{"formula": "(110) PdIrSi2 surface", "sg": "Pmc2_1", "case": "d_slab = 9.0 Å", "xc": "HSEsol", "remark": "doubtful: it includes the strain energy of another functional's geometry", "γ_surf [J/m2]": 1.77}
{"formula": "beryllium diphosphide (BeP2)", "sg": "P2_1/c", "case": "(001)-oriented surface, d_slab = 3.4 Å", "xc": "PET-OMAD-S (machine-learned potential)", "γ_surf [J/m2]": 0.92}
{"formula": "Ta4Nb2C5", "sg": "C2/m", "case": "(110) surface, 13.5 Å film", "xc": "DFT-r2SCAN", "γ_surf [J/m2]": 2.96}
{"formula": "(11-20) Zr2S3 surface", "sg": "R-3", "case": "d_slab = 12.3 Å", "xc": "DFT (LDA)", "remark": "doubtful: it includes the strain energy of another functional's geometry", "γ_surf [J/m2]": 1.00}